First-principles data

When interstitial Mo in monoclinic HfO2 [P21/c] (charge +2, spin 1, about Ci symmetry, nucleus: Hf with 7 O at 2.05 to 2.30 Å and 1 Mo at 2.56 Å, 2.56 Å from the atom with the most spin, mean of 2 alike) is calculated with PBEsol on HSE06 geometries (remark: hardly checked against measurements for such a metal; the ground state is unsure; the isotropic part lacks core polarization), the isotropic ¹⁷⁷Hf hyperfine coupling a is -2.27 MHz and the axial ¹⁷⁷Hf hyperfine coupling b (A∥ = a + 2b) is -0.18 MHz.